* Ti2ZrRuO8 in #71: r²SCAN (remark: doubtful: it includes the strain energy of another functional's geometry) ΔE_mix vs. Cmmm TiRuO4 and Cmmm TiZrO4 11.09 meV per atom